Calculated properties

When the Zr<sub>Hf</sub>–La<sub>Hf</sub> center in monoclinic hafnium dioxide [P2<sub>1</sub>/c] (charge state +2, total spin 3/2, approximate point group C1) is calculated with PBEsol on HSE06 geometries, the net unpaired spin on all hafnium atoms combined is -0.07 electrons, the net unpaired spin on all lanthanum atoms combined is 0.05 electrons, the net unpaired spin on all oxygen atoms combined is 3.04 electrons and the net unpaired spin on all zirconium atoms combined is -0.02 electrons. When the Si<sub>B</sub>–C<sub>B</sub> center in c-boron nitride (lowest-energy structure taken separately for each charge) is calculated with DFT-r2SCAN (remark: not checked against measurements), the relaxation volume in charge state 0 is 8.3 Å^3, the biaxial strain coefficient of the defect formation energy ((001) plane, tensile positive), lowest value over all orientations, charge state 0 is -350 meV/%, the (dE_f/dε_∥)_max over orientations, (001) biaxial strain, tension positive, q = 0 is -258 meV/%, the lowest slope of formation energy vs. tensile strain among defect orientations, uniaxial stress along [110], charge 0 is -279 meV/% and the rate of change of the formation energy with uniaxial-stress tensile strain along [110], q = 0, highest value over orientations is -73 meV/%.